Q: What does r2SCAN give for NaGe3P3 (space group Pmc21)?
A: The electrons per atom (filled shells, Ge 4s) is 1.4, the band centre from the valence band top (filled shells, Ge 4s) is -8.31 eV, the electrons per atom (filled shells, Ge 4p) is 2.5, the electrons per atom (filled shells, P 3p) is 3.7 and the band centre from the valence band top (filled shells, P 3p) is -2.88 eV.

Q: What does r2SCAN give for NiIr3 (space group R-3m)?
A: The magnetisation is 0.16 T and the spin polarisation at Fermi level is -23 %.

Q: What does r2SCAN give for ZrTi2Al3 (space group Cmmm)?
A: The log moment slope with log volume is 2.29 and the hydrostatic bulk modulus is 112 GPa.

Q: What does r2SCAN give for SrIrPdGe2 (space group I-4m2)?
A: The interband ε2 (0.5 eV) is 61, the interband ε2 (0.75 eV) is 36, the interband ε2 (1 eV) is 21, the interband ε2 (1.25 eV) is 18, the interband ε2 (1.5 eV) is 12 and the interband ε2 (2 eV) is 12.